At the transition-state theory on rev-vdW-DF2//r2SCAN+rVV10 (no better than guessing on published processes) level, the initial uptake of Mo(CO)6 after the inhibitor (dimethylamino)trimethylsilane (100 Pa; a layer with a one-molecule gap in each cell wherever it stays) on clean Mo(110) vs. amorphous SiO<sub>2</sub> with 4.1 OH/nm² (partial pressure of the precursor: 10 Pa) (remark: this method missed its lab check on sticking probabilities; first steps on ideal surfaces, not a film's selectivity; one patch of a glass that a learned potential made; the slab has a lower form; this approach missed its lab check on selectivity; uptake on Mo(110) may be too high; uptake on SiO2 is rough) shows a log10 of the uptake rate ratio of Mo(110) to SiO<sub>2</sub> at 150 °C of 16.2 and a log10 of the uptake rate ratio of Mo(110) to SiO<sub>2</sub> at 250 °C of 13.8. According to scalar-relativistic r2SCAN, a pair of neutral O and La atoms in vacuum (lowest-lying state found, taken as positive with the positive pole at La) has an electric dipole moment μ(r = 1.2 Å) of -2.56 D, an electric dipole moment μ(r = 1.3 Å) of -1.98 D, an electric dipole moment μ(r = 1.4 Å) of -1.18 D and an electric dipole moment μ(r = 1.5 Å) of -0.25 D.